DFT results

Calculations on Al2RhIr [No. 123] (+2% biaxial strain parallel to (001), zero out-of-plane strain) with DFT-r2SCAN yield a mean NN distance of 2.616 Å, a shortest Ir–X distance (X in the first shell) of 2.629 Å and a d_max from Ir to its first coordination shell of 2.629 Å. With DFT-PBEsol, we obtain for Ni4GeSi [No. 187] (at 2.5 GPa) a density of electronic states g(E) within roughly 0.2 eV on either side of the Fermi level of 0.572 states/eV per atom.